| Crystal | Space group | Method | Calculated bandgap energy [eV] |
|---|---|---|---|
| SnAl<sub>6</sub>Ba<sub>2</sub>Te<sub>12</sub> | C2 | HSE06 | 2.34 |
| CaLa2Si2S2 | R-3m | r2SCAN | 0.00 |